Computed values

Calculations on a two-dimensional structure of TiHfS$_4$ with PBE yield a lattice constant a of 3.542 Å, a unit cell dimension b of 6.132 Å, an average nearest-neighbour interatomic distance of 2.467 Å and a distance between the outermost atomic planes of 2.899 Å.
Calculations on AlB2-type yttrium diboride with PBE yield an average DOS within approximately ±0.2 eV of the Fermi level of 0.321 states/eV per atom, an average Fermi velocity of 6.043 10⁵ m/s, a shear modulus (VRH average) of 152.1 GPa, an aggregate Young's modulus Y (VRH) of 349.1 GPa, a single-crystal elastic constant C11 of 362.9 GPa and a single-crystal elastic constant C12 of 50.67 GPa.